Simulation summary

Within DFT-r2SCAN, CrWMn2O8 (space group #38) ((1+1) SL) is found to have a mean distance from W to its 4 nearest neighbours of 1.780 Å.